Simulation summary

## Ca₈Mg₂In (Imm2)
r2SCAN meta-GGA results
EFG V_zz (Mg): -0.64 ×10²¹ V/m²
electric field gradient asymmetry η at the magnesium nucleus: 0.22
magnitude of the Mg quadrupole coupling constant: 3.09 MHz
highest nuclear quadrupole resonance frequency of magnesium: 0.917 MHz
EFG V_zz (In): -7.51 ×10²¹ V/m²
electric field gradient asymmetry η at the indium nucleus: 0.11

## ScHf₂Zr₃N₆ (C2/m)
r2SCAN meta-GGA results
EFG V_zz (Sc): -0.42 ×10²¹ V/m²
electric field gradient asymmetry η at the scandium nucleus: 0.52
magnitude of the Sc quadrupole coupling constant: 2.22 MHz
highest nuclear quadrupole resonance frequency of scandium: 0.462 MHz
EFG V_zz (Hf): 2.26 ×10²¹ V/m²
electric field gradient asymmetry η at the hafnium nucleus: 0.37

## Sr₂Cu₂TeO₆Br₂ (P2₁/c)
r2SCAN+U results
EFG V_zz (Sr): 4.10 ×10²¹ V/m²
electric field gradient asymmetry η at the strontium nucleus: 0.81
magnitude of the Sr quadrupole coupling constant: 30.3 MHz
highest nuclear quadrupole resonance frequency of strontium: 4.76 MHz
EFG V_zz (Cu): -14.8 ×10²¹ V/m²
electric field gradient asymmetry η at the copper nucleus: 0.14

## V6CrGa (Amm2)
r2SCAN meta-GGA results
EFG V_zz (Cr): -2.61 ×10²¹ V/m²
electric field gradient asymmetry η at the chromium nucleus: 0.12
magnitude of the Cr quadrupole coupling constant: 9.48 MHz
highest nuclear quadrupole resonance frequency of chromium: 4.75 MHz
EFG V_zz (Ga): -1.42 ×10²¹ V/m²
electric field gradient asymmetry η at the gallium nucleus: 0.68